formula & symmetry & case & functional & remark & direct non-radiative multiphonon capture cross-section for electrons at room temperature, defect initially in charge state 0 [cm²] \\
\hline
monoclinic HfO$_2$ & P2$_1$/c & Zr-H pair (Zr$_\text{Hf}$–H$_\text{i}$), spin-polarized, total moment 1 μB at charge state 0 and 0 μB at charge state -1, not the lowest-energy structure but a metastable one at charge state 0 & HISS + one-dimensional multiphonon theory with HSE06 coupling & one charge is never the lowest (negative U); one vibration describes it poorly; depends on where the coupling is taken; such values missed their lab check badly, and real capture can be far faster & 1.2e-17 \\